First-principles data

We ran the study of doping limits (r2SCAN, against HSE06's band edges) on Ga2Sr3O6 in I4/mmm and found that its n-type doping limit below the conduction band minimum is -0.06 eV and its p-type dopability limit above the valence band edge is 0.83 eV. When Zn2K2O3 in P21/c is calculated with the study of doping limits (r2SCAN, against HSE06's band edges), the n-type doping limit below the conduction band minimum is -0.34 eV, the p-type dopability limit above the valence band edge is 0.24 eV and the lesser of the p-type doping limit above EV and the n-type doping limit below EC is -0.34 eV. When HoTlTe4 in P4/nbm is calculated with the study of doping limits (r2SCAN+rVV10, against HSE06's band edges), the n-type doping limit below the conduction band minimum is 0.39 eV. When BaLiBS3 in P21/c is calculated with the study of doping limits (r2SCAN, against HSE06's band edges), the n-type doping limit below the conduction band minimum is 0.76 eV, the p-type dopability limit above the valence band edge is 0.22 eV and the higher of the two doping limits, each measured into the gap from its band edge is 0.76 eV.